Calculated properties

RhCl(PF3)2* dissociation to Rh(PF3)2* + Cl* on Al/Rh(111) with 11.4 Al atoms/nm², 1.57 nm² cell; optB88-vdW//rev-vdW-DF2 (remark: the same calculation in rev-vdW-DF2 missed its lab check on clean surfaces' barriers; the surface itself rearranges; counts from the reactant's rearranged layer; the top may be too high, as its layer is in a higher form than the reactant's; the search may have missed a lower arrangement of the layer; the clean surface's value is doubtful); ΔE_TS relative to the clean surface (gas-phase reference for both): -1.19 eV
the reaction Mo(PhEt)2* → Mo(cyclo[C(CHCH3)CHCHCHCHCH])(PhEt)* + H* on Mo(321) precovered with 7.8 O per nm², 1.67 nm² cell, PhEt: ethylbenzene; rev-vdW-DF2 (remark: this method missed its lab check on clean surfaces' barriers; it binds differently on the clean surface); ΔE_TS relative to the clean surface (gas-phase reference for both): 3.39 eV
elementary step W(CH3)6(ads) + H(ads) → W(CH3)5(ads) + CH4(ads) on tetragonal WSi2(112) (Si termination) precovered with 7.2 H nm⁻², 1.24 nm² cell; RPBE//rev-vdW-DF2; ΔE_TS relative to the clean surface (gas-phase reference for both): -0.09 eV
reaction Ir(acac)(CO)2* + O* → Ir(acac)(CO)* + CO2* on Ir(111) precovered with 7.4 O per nm², 1.61 nm² cell, acac: acetylacetonate; rev-vdW-DF2 (remark: this method missed its lab check on clean surfaces' barriers; the clean surface's value is doubtful; the barrier may be too low, as DFT didn't follow the whole path; the clean surface's cell may differ in width); ΔE_TS relative to the clean surface (gas-phase reference for both): 2.05 eV
reaction Al(CH3CH(CH2)CH3)3* → Al(CH3CH(CH2)CH3)2* + CH3CH(CH2)CH3* on Al-terminated RuAl(100) precovered with 1.9 CH3CH(CH2)CH3 per nm², 1.61 nm² cell; r²SCAN+rVV10//rev-vdW-DF2 (remark: the same calculation in rev-vdW-DF2 missed its lab check on clean surfaces' barriers; the clean surface was searched harder than the layer); ΔE_TS relative to the clean surface (gas-phase reference for both): -0.08 eV
surface reaction Ru(acac)3(ads) → Ru(acac)2(ads) + acac(ads) on Ru(0001) at an initial O coverage of 5.0 nm⁻², 1.59 nm² cell, acac: acetylacetonate; optB88-vdW//rev-vdW-DF2 (remark: the same calculation in rev-vdW-DF2 missed its lab check on clean surfaces' barriers; the barrier may be far too high, as the path may not begin at the reactant's lowest pose; DFT didn't follow the whole path; the clean surface's value is doubtful); ΔE_TS relative to the clean surface (gas-phase reference for both): 1.30 eV
SiH3Cl(ads) → SiH3(ads) + Cl(ads) on iPr-amd-precovered (1.3 nm⁻²) Ni/Si-terminated NiSi(111), 1.54 nm² cell, iPr-amd: N,N'-diisopropylacetamidinate; RPBE//rev-vdW-DF2 (remark: the clean surface was searched harder than the layer; only an estimate, as no saddle converged; the clean surface's cell may differ in width; it binds differently on the clean surface); ΔE_TS relative to the clean surface (gas-phase reference for both): 0.27 eV
Si2Cl6* dissociation to 2 SiCl3* on the Si termination of NiSi2(111), precovered with 7.8 Cl per nm², 1.15 nm² cell; rev-vdW-DF2 (remark: this method missed its lab check on clean surfaces' barriers; only an estimate, as no saddle converged; the clean surface's value is doubtful; it binds differently on the clean surface); ΔE_TS relative to the clean surface (gas-phase reference for both): 2.11 eV
decomposition of AlH(CH3)2* to Al(CH3)2* + H* on the Al/Rh termination of RhAl(110) in the presence of preadsorbed aluminum (15.8 atoms/nm²), 1.01 nm² cell; r²SCAN+rVV10//rev-vdW-DF2 (remark: the same calculation in rev-vdW-DF2 missed its lab check on clean surfaces' barriers; the surface itself rearranges; the clean surface was searched harder than the layer; the clean surface's value is doubtful); ΔE_TS relative to the clean surface (gas-phase reference for both): 1.49 eV
the reaction Ni(EtCp)2* → Ni(EtCp)* + (EtCp)* on Al/Ni-terminated NiAl(110) precovered with 2.4 (EtCp) per nm², 1.64 nm² cell; optB88-vdW//rev-vdW-DF2 (remark: the same calculation in rev-vdW-DF2 missed its lab check on clean surfaces' barriers; the layer rearranges into a higher form than its reference, and a lower one may exist; the search may have missed a lower arrangement of the layer; DFT didn't follow the whole path; the saddle is mainly another motion than the bond's breaking; the clean surface's value is doubtful); ΔE_TS relative to the clean surface (gas-phase reference for both): 1.58 eV
the reaction SiH4* → SiH3* + H* on Si-terminated Mo3Si(110) precovered with 8.9 Cl per nm², 1.35 nm² cell; rev-vdW-DF2 (remark: this method missed its lab check on clean surfaces' barriers; the layer rearranges into a higher form than its reference, and a lower one may exist; it binds differently on the clean surface); ΔE_TS relative to the clean surface (gas-phase reference for both): 2.10 eV
the reaction Nb(CH3)3Cl2* → Nb(CH2)(CH3)2Cl2* + H* on Si-terminated NbSi2(10-12) precovered with 5.2 I per nm², 1.53 nm² cell; r²SCAN+rVV10//rev-vdW-DF2 (remark: the same calculation in rev-vdW-DF2 missed its lab check on clean surfaces' barriers; it binds differently on the clean surface); ΔE_TS relative to the clean surface (gas-phase reference for both): 1.75 eV
the reaction TiBr4* → TiBr3* + Br* on Si-terminated C54-TiSi2(111) precovered with 8.8 CH3 per nm², 1.36 nm² cell; r²SCAN+rVV10//rev-vdW-DF2 (remark: the same calculation in rev-vdW-DF2 missed its lab check on clean surfaces' barriers; the surface itself rearranges; the layer rearranges into a higher form than its reference, and a lower one may exist; may include a further rebuilding of the surface; it binds differently on the clean surface); ΔE_TS relative to the clean surface (gas-phase reference for both): 1.52 eV
reaction Si2H6* → 2 SiH3* on Ni-terminated δ-Ni2Si(100) (axes b < a < c) precovered with 2.9 CH2CHCH2 per nm², 1.05 nm² cell; RPBE//rev-vdW-DF2 (remark: the layer rearranges into a higher form than its reference, and a lower one may exist; the clean surface was searched harder than the layer; only an estimate, as no saddle converged); ΔE_TS relative to the clean surface (gas-phase reference for both): 1.52 eV
the reaction Si2Cl6* → SiCl2SiCl3* + Cl* on Co/Si-terminated CoSi(100) precovered with 13.7 Si per nm², 1.17 nm² cell; r²SCAN+rVV10//rev-vdW-DF2 (remark: the same calculation in rev-vdW-DF2 missed its lab check on clean surfaces' barriers; the slab's lower magnetic state isn't used; it binds differently on the clean surface); ΔE_TS relative to the clean surface (gas-phase reference for both): 1.51 eV
AlH(CH3)2* → Al(CH3)2* + H* on I-precovered, Al-terminated Al3Ta(110) (5.7 I/nm²), 1.4 nm² cell; r²SCAN+rVV10//rev-vdW-DF2 (remark: the same calculation in rev-vdW-DF2 missed its lab check on clean surfaces' barriers; it binds differently on the clean surface); ΔE_TS relative to the clean surface (gas-phase reference for both): 0.24 eV
SiH3N(CH3)2* ⟶ N(CH3)2* + SiH3* on Ru/Si-terminated RuSi(110) with the CsCl structure and an Si areal density of 14.4 per nm², 0.97 nm² cell; r²SCAN+rVV10//rev-vdW-DF2 (remark: the same calculation in rev-vdW-DF2 missed its lab check on clean surfaces' barriers; it binds differently on the clean surface); ΔE_TS relative to the clean surface (gas-phase reference for both): 0.96 eV
the reaction AlI3* → AlI2* + I* on Al-terminated γ-TiAl(110) precovered with 17.5 Al per nm², 1.37 nm² cell; r²SCAN+rVV10//rev-vdW-DF2 (remark: the same calculation in rev-vdW-DF2 missed its lab check on clean surfaces' barriers; the slab's lower magnetic state isn't used; the clean surface's value is doubtful); ΔE_TS relative to the clean surface (gas-phase reference for both): 0.81 eV
Al(CH3)3* → Al(CH3)2* + CH3* on Al-terminated θ-CuAl2(001) with 6.8 preadsorbed I atoms per nm², 1.46 nm² cell; rev-vdW-DF2 (remark: this method missed its lab check on clean surfaces' barriers; the surface itself rearranges; the layer rearranges into a higher form than its reference, and a lower one may exist; only an estimate, as no saddle converged; it binds differently on the clean surface); ΔE_TS relative to the clean surface (gas-phase reference for both): 1.08 eV
reaction Si2H6* → SiH3SiH2* + H* on Si-terminated MnP-type RhSi(011) (axes b < a < c) precovered with 4.4 PF3 per nm², 1.58 nm² cell; optB88-vdW//rev-vdW-DF2 (remark: the same calculation in rev-vdW-DF2 missed its lab check on clean surfaces' barriers; the clean surface was searched harder than the layer; it binds differently on the clean surface); ΔE_TS relative to the clean surface (gas-phase reference for both): 0.42 eV
reaction SiH3CH3* → CH3* + SiH3* on Si-terminated IrSi(011) (axes b < a < c) precovered with 7.6 Si per nm², 1.57 nm² cell; r²SCAN+rVV10//rev-vdW-DF2 (remark: the same calculation in rev-vdW-DF2 missed its lab check on clean surfaces' barriers; the surface itself rearranges; it binds differently on the clean surface); ΔE_TS relative to the clean surface (gas-phase reference for both): 0.05 eV
adsorbed HI splitting into H* and I* on the Al/Ir-terminated IrAl (110) facet precovered with 4.9 I per nm², 1.02 nm² cell; rev-vdW-DF2 (remark: this method missed its lab check on clean surfaces' barriers; the clean surface's value is doubtful); ΔE_TS relative to the clean surface (gas-phase reference for both): 0.20 eV
splitting of surface-bound Al(CH3)2Cl into surface-bound Al(CH3)2 and Cl on the Al/Co-terminated (110) face of CoAl already carrying 6.6 CO adsorbates per square nanometer, 0.91 nm² cell; optB88-vdW//rev-vdW-DF2 (remark: the same calculation in rev-vdW-DF2 missed its lab check on clean surfaces' barriers; it binds differently on the clean surface; the clean surface's value is doubtful); ΔE_TS relative to the clean surface (gas-phase reference for both): 1.06 eV
the reaction TiCpCl3* → TiCl3* + (Cp)* on Al-terminated Al3Ti(110) precovered with 2.9 CH3CH(CH2)CH3 per nm², 1.4 nm² cell; r²SCAN+rVV10//rev-vdW-DF2 (remark: the same calculation in rev-vdW-DF2 missed its lab check on clean surfaces' barriers; the barrier may be too high, as the path starts above the reactants' lowest state; the layer rearranges into a higher form than its reference, and a lower one may exist; the search may have missed a lower arrangement of the layer; the clean surface's value is doubtful); ΔE_TS relative to the clean surface (gas-phase reference for both): 1.15 eV
Si2H6* → SiH3SiH2* + H* step on PtSi(011) with Si termination, axes b < a < c, and 6.3 Cl per nm² preadsorbed, 1.58 nm² cell; rev-vdW-DF2 (remark: this method missed its lab check on clean surfaces' barriers; the clean surface was searched harder than the layer; it binds differently on the clean surface); ΔE_TS relative to the clean surface (gas-phase reference for both): 0.32 eV
dissociation of adsorbed TaCl5 into adsorbed TaCl4 and adsorbed Cl on the Si-terminated (10-12) surface of TaSi2 precovered with 7.9 Cl per nm², 1.53 nm² cell; RPBE//rev-vdW-DF2 (remark: the layer has a lower arrangement that the search missed; the saddle has no imaginary mode on a rigid slab; the surface itself rearranges; counts from the reactant's rearranged layer; the top may be too high, as its layer is in a higher form than the reactant's; may include a further rebuilding of the surface; it binds differently on the clean surface); ΔE_TS relative to the clean surface (gas-phase reference for both): 3.43 eV
reaction Mo((CH3)3CN)2(N(CH3)2)2* → Mo((CH3)3CN)2(CH3NCH2)(N(CH3)2)* + H* on Si-terminated tetragonal MoSi2(112) precovered with 4.8 Cl per nm², 1.65 nm² cell; r²SCAN+rVV10//rev-vdW-DF2 (remark: the same calculation in rev-vdW-DF2 missed its lab check on clean surfaces' barriers; the surface itself rearranges; the layer rearranges into a higher form than its reference, and a lower one may exist; it binds differently on the clean surface); ΔE_TS relative to the clean surface (gas-phase reference for both): 1.44 eV